DFT results

Q: What does r2SCAN meta-GGA give for FeSbS2Te2 [P-6m2] (remark: doubtful: it includes the strain energy of another functional's geometry)?
A: The formation energy per atom is 0.14 eV atom⁻¹.

Q: What does GGA-PBE give for Cu2InAlO4 [#164]?
A: The calculated minimum direct band gap is 1.213 eV.